Within DFT (PBEsol), rhombohedral Ta4WC5 (space group R-3m, rhombohedral) is found to have a crystal density of 14.85 g/cm^3, a mean NN distance of 2.205 Å, an a-axis length of 3.127 Å, a length of lattice vector c of 38.32 Å and a ⟨d⟩ from the Ta site to its 6 NNs of 2.218 Å.